Computed values

Formula & Space group & System & Functional & Remark & Result \\
\hline
(111) surface of iridium with 25% of its fcc hollows occupied by oxygen in a 2×2 superstructure & - & Cl atom (bonded to Mo; Cl-Mo 2.29 Å) of intact adsorbed MoCl5, coverage 0.98 per nm² & PBEsol ΔSCF on r2SCAN+rVV10 geometries & not checked against measurements; may be in another magnetic state; at best metastable, as a reacted form is lower; a bond of the surface opens & Cl 2p3/2 BE shift (after adding the work function of the surface without adsorbates, reference: Cl attached to H in HCl vapor) -4.20 eV \\
zincblende CdTe & - & silver-phosphorus pair (Ag_Cd–P_Te), charge +2, Cs symmetry, local vibrational mode: the 4th highest of 4 & DFT (r2SCAN) & the structure may be metastable in r2SCAN & mode KE fraction on one nearby Te 0.52; fraction of the mode's kinetic energy on one Ag atom 2.33 Å from the defect P atom 0.32; fraction of the mode's kinetic energy localized on the defect's P atom 0.13 \\
hydroxylated α-Al2O3(0001), with 15.3 bridging OH per nm² & - & band of the Si-O stretch of O bonded to two Al and Si (one mode per cell) at the reacting site after the step O-H* + SiPh(OMe)3 → O-SiPh(OMe)2* + MeOH, 1.4 nm² cell & DFT (PBEsol) & the product may have lower forms & bond length averaged over the stretching bonds 1.621 Å \\
low-density amorphous InGaZnO4 (5.24 g/cm³) & - & metal with a share of the trapped electrons at an O vacancy holding one H (charge -1; with two electrons trapped on metals) & DFT (r2SCAN) & such values missed their lab check, which had only other elements; a learned potential made the glass; some sites may ionize in a larger cell; some sites include a lasting rearrangement of the glass; most sites are probably less stable than at charge +1 & 28-site mean of the magnitude of C_Q = eQV_zz/h for In-115 where the atom in question is In 294 MHz; smallest absolute ¹¹⁵In quadrupole coupling constant C_Q among 28 sites where the atom is In 132 MHz; largest absolute ¹¹⁵In quadrupole coupling constant C_Q among 28 sites where the atom is In 542 MHz; 1σ variation over 28 In sites in the unsigned ¹¹⁵In NMR quadrupolar coupling C_Q 95 MHz; ¹¹⁵In NMR quadrupolar coupling magnitude abs(C_Q), averaged over the 12 sites with 4 In–O bonds each 312 MHz \\
aqueous conversion of [Ru(C2H8N2)3]³⁺ (octahedral, doublet, ligand bound by 6 amine N) to [Ru(C2H8N2)2(C2H9N2)(OH)]³⁺ (octahedral, doublet, ligand bound by 5 amine N, protonated at amine N) & - & balanced by liquid water; ligand, in any protonation state: ethylenediamine & ωB97M-V/SMD//B3LYP-D4 with no outer waters & not checked against measurements & ΔG° at 25 °C 31.5 kJ/mol \\
amorphous Si2N2O surface with 1.7 NH2/nm², 3.4 OH/nm² and 3.4 NH/nm² & - & etch step (*NH)2(*O)SiF + HF(g) + NH3(g) → (*NH)2SiF2 + *OH + NH3(g) (HF breaking the Si-O back bond, with NH3 as the proton's relay), at the Si that starts bonded to F at 1.59, O at 1.64, N at 1.69 and N at 1.71 Å, whose 1.64 Å bond breaks, 1.18 nm² cell & HSE06-D3(BJ)//r2SCAN+rVV10 & one patch of a glass that a learned potential made; one site of one small amorphous model; the surface is metastable, as it has a lower form & calculated pre-reaction bandgap of the thin slab with surface states 5.19 eV; position of the slab's highest filled level prior to reaction, with the vacuum level set to zero -6.20 eV; lowest unoccupied orbital energy of the initial slab on the absolute vacuum scale -1.02 eV \\
Pt(111)/w-Al0.67Sc0.33N(0001)/Pt(111) capacitor in short circuit & - & 8 cation planes thick, ordered alloy with zigzag chains of the rarer cation, fcc Pt strained to fit the film, abrupt single-domain model, with W in place of the metal of the electrode's first plane at its top interface, polarized away from the top interface & LDA on r2SCAN+rVV10 geometries & the same calculation in HSE06 missed its lab check & φ_Bn at the interface where P points from the electrode into the film 0.47 eV; conduction-band offset from the electrode Fermi level (P toward the interface) 1.90 eV; depth of the valence-band maximum below the electrode Fermi level (P away from the interface) 2.41 eV; depth of the valence-band maximum below the electrode Fermi level (P toward the interface) 0.98 eV \\
a-Hf2Si2O5N2 & - & reaction Hf-O + NH3 → Hf-NH2 + H-O of one molecule with one Hf-O bond, at one 1.96 Å bond picked for a low product, with the attacked Hf bonded to 6 O, and the leaving O to 2 Hf at an angle of 147° to the bond, before the molecule comes & r2SCAN+rVV10 & a learned potential made the glass & QTAIM charge of the attacked Hf center 2.64 e; Bader charge q(O) of the leaving atom -1.21 e \\
CoSi & P213 & Br trapped at a vacancy of Si, Br next to 7 Co and 6 Si & DFT (r2SCAN) & - & smallest ħω of the three localized Br modes in a rigid host lattice 23 meV; intermediate ħω of the three localized Br modes in a rigid host lattice 23 meV; highest of the three localised-mode energies of bromine (frozen host) 25 meV \\
yttrium aluminum garnet (Y3Al5O12) & - & silver substituting for yttrium & DFT (r2SCAN) & this charge state isn't settled & net atomic charge of Ag from Bader analysis, defect charge state +1 1.17 e; net atomic charge of Ag from Bader analysis, defect charge state 0 1.18 e \\
CH3N(CH3)CHCH* → N(CH3)2* + C2H2* on Al-terminated NiAl(100) & - & - & RPBE//rev-vdW-DF2 & - & forward barrier E_a,fwd, referenced to the adsorbed reactant 0.46 eV \\
Ge(100)-(2×1), with one H on each dimer atom, after adsorbing 1.6 HCl per nm² & - & removal of one surface atom as GeCl2(g), 1.28 nm² cell & RPBE//r2SCAN+rVV10 & not checked against measurements; a rebuilt layer, which a real surface needn't reach; an upper bound & energy required for removal at the least strongly held site found, any ligands being taken from the surface 2.06 eV \\
the reaction CH3* → CH2* + H* on Si-terminated MnP-type RhSi(011) (axes b < a < c) precovered with 8.8 CH3 per nm² & - & 1.58 nm² cell & r2SCAN+rVV10//rev-vdW-DF2 & the same calculation in rev-vdW-DF2 missed its lab check on clean surfaces' barriers; the layer rearranges into a lower form than its reference; the layer has a lower arrangement that the search missed; counts from the reactant's rearranged layer; the search may have missed a lower arrangement of the layer & forward barrier E_a,fwd, referenced to the adsorbed reactant 0.83 eV \\
(100) surface of AgCl & - & reaction AgBr* → Ag vacancy + AgBr(g) at a top Ag atom (originally bonded to 4 Cl), 1.81 nm² cell & rev-vdW-DF2//r2SCAN+rVV10 & not checked against measurements; the whole slab distorted, so it may not be the real surface & energy to desorb the etch product 2.38 eV \\
4H-SiC & - & scandium-vacancy pair (Sc_Si–V_Si), on the hexagonal site of Si and the quasi-cubic site of Si, net spin 3 μB at charge -2 and 2 μB at charge -3 & HISS & the same atoms are lower as another defect; the spin is unsure; the pair isn't bound at some charges; this method missed its lab check & (3−/2−) charge transition level above the VBM 2.99 eV; (3−/2−) charge transition level below the CBM 0.69 eV \\
*CHCHCHCHCH → *CHCHCHCHC + *H on the Al/Ru-terminated RuAl(110) facet & - & - & r2SCAN+rVV10//rev-vdW-DF2 & the same calculation in rev-vdW-DF2 missed its lab check; the slab's lower magnetic state isn't used & forward barrier E_a,fwd, referenced to the adsorbed reactant 0.21 eV \\
the gas-phase ligand exchange ScCp3 + AlCl3 → ScCp2Cl + AlCpCl2 & - & - & PW6B95-D3(BJ)//ωB97X-D3(BJ) & not checked against measurements & ΔH of reaction at 298 K -43.1 kJ/mol \\
non-crystalline In–Ga–Zn oxide with [In]:[Ga]:[Zn] = 2:1:2 & - & In atom (with a share of the trapped electrons; neighbours O at 2.07, 2.12, 2.27 and 2.43 Å; nearest metal Zn at 2.56 Å; 2.67 Å from the defect) at interstitial H (charge -1; as a hydroxyl; nearest metals Zn at 2.4 Å, Zn at 2.5 Å, In at 2.7 Å, In at 2.9 Å and In at 3.0 Å) & HSE06 ΔSCF on r2SCAN geometries & not checked against measurements; a learned potential made the glass; it may ionize in a larger cell; metals trap two of the electrons, and in HSE06 such forms are almost never as stable as charge +1; includes a lasting rearrangement of the glass; without the cell's charged background, about 0.2 eV higher per unit of positive charge & In 3d core-level binding energy shift relative to the In average in the defect-free film -0.89 eV \\
interstitial H in amorphous In-W-Zn oxide (In:W:Zn = 3:1:2) & - & charge -1, with H bonded to In at 1.85 Å, In at 1.92 Å, and 2.59 Å from the nearest O & DFT (r2SCAN) & a learned potential made the glass; this method's wavenumbers just missed their lab check & top harmonic frequency among the H vibrations 1555 cm⁻¹; net charge on H by Bader partitioning -0.43 e \\
non-crystalline In–Ga–Zn oxide with [In]:[Ga]:[Zn] = 3:2:1 & - & 11 non-hydroxyl O atoms (those within 4 Å of the defect) at interstitial H (charge -1; as a hydroxyl; nearest metals Zn at 2.2 Å, Zn at 2.4 Å, Zn at 2.5 Å, In at 3.0 Å and In at 3.1 Å) & DFT (r2SCAN) & not checked against measurements; a learned potential made the glass; the structure isn't a minimum in HSE06; it may ionize in a larger cell; metals trap two of the electrons, and in HSE06 such forms are almost never as stable as charge +1; without the cell's charged background, about 0.2 eV higher per unit of positive charge & average initial-state O 1s BE shift vs. the same atoms in the defect-free cell 0.01 eV \\
Ba-doped, O-deficient tetragonal Hf0.5Zr0.5O2 (P42/nmc) with Ba on 3.12% of cation sites and compensating vacancies on 1.56% of O sites & - & clamped to the polar phase's (111) plane at -1% biaxial strain, in its own lowest orientation, one quasi-random Zr16Hf15BaO63 cell & DFT (PBEsol) & the same calculation in r2SCAN+rVV10 missed its lab check; the tetragonal cell is distorted, and is tetragonal only on average & ΔE vs. polar Pca21 film 28.3 meV per formula unit \\
polar o-ZrO2 with 6.25% of the cations replaced by Sn & - & (001) film at +2% biaxial strain, one quasi-random Zr30Sn2O64 cell, uniform polarization reversal with the polar and spacer layers swapping roles & DFT-LDA & the same calculation in r2SCAN+rVV10 missed its lab check; real films switch at far lower fields & intrinsic switching field from the maximum slope of the energy path, forward 27.9 MV/cm; E_c,int from the path's maximum slope, backward direction 27.0 MV/cm \\
amorphous In-Ga-O with In:Ga = 1:2 & - & Ga atom (bonded to 5 O; 3.68 Å from the defect) at an O vacancy (charge +2; the missing O was bonded to 3 Ga; nearest metals Ga at 2.1 Å, Ga at 2.4 Å, Ga at 2.5 Å, In at 3.2 Å and Ga at 3.3 Å) & DFT (r2SCAN) & such values missed their lab check; a learned potential made the glass & quadrupole interaction constant C_Q of the ⁷¹Ga nucleus -18.9 MHz; EFG tensor asymmetry 0.54 \\
cleavage of the Al–As bond by HCl in water for the AlCl2(H2O)-AsH2 cluster model of AlAs & - & 3 further explicit waters, etchant at 1 mol/L, its parts already together, a path on which the metal first binds the new group & LC-ωPBE-D3(BJ)/SMD//B3LYP-D4 & this method missed its lab check; the change with temperature is unreliable; the metal has fewer neighbors than in many solids, so may react far more easily than its film; the metal may hold too few waters; ωB97M-V's barriers on metals are below measured ones & log10 k (Eyring, per bond, k in s⁻¹, 80 °C, 1 M preassociated etchant) 5.8 \\